Computed values

At the r²SCAN level, Be on Ga's site next to Si on Ga's site in wurtzite GaN (space group P63mc) (charge 0, Cs symmetry, local vibrational mode: the 8th highest of 9, in a phonon gap) shows a modal KE fraction (N neighbour, 1.76 Å from defect Si) of 0.03 and an angle between the c axis and the displacement of the defect Si atom of 89 °.
According to r²SCAN, the fluorine–hydrogen complex (F<sub>S</sub>–H<sub>i</sub>) in 2H-molybdenum disulfide (space group No. 194) (2H polytype, at the measured lattice, charge -1, Cs symmetry, local vibrational mode: the highest of 4) has a fraction of the mode's kinetic energy localized on the defect's H atom of 0.99 and an angle between the c axis and the displacement of the defect H atom of 13 °.
At the r²SCAN level, the hafnium–nitrogen complex (Hf<sub>Y</sub>–N<sub>O</sub>) in bixbyite yttrium oxide (charge -1, C1 symmetry, local vibrational mode: the only one, mainly a stretch of Hf-N) shows a fraction of the mode's kinetic energy localized on the defect's N atom of 0.76, a modal KE fraction (O neighbour, 2.86 Å from defect N) of 0.03 and an angular deviation from ⟨111⟩ of the motion of the nitrogen atom in the defect of 17 °.
At the r²SCAN level, the nitrogen–hydrogen complex (N<sub>O</sub>–H<sub>i</sub>) in ferroelectric orthorhombic hafnium oxide (charge +2, at a 3-fold site of O, C1 symmetry, local vibrational mode: the 3rd highest of 4, a bend or wag of H across its bond to N) shows a fraction of the mode's kinetic energy localized on the defect's H atom of 0.72, a fraction of the mode's kinetic energy localized on the defect's N atom of 0.22 and a modal KE fraction (O neighbour, 1.50 Å from defect N) of 0.03.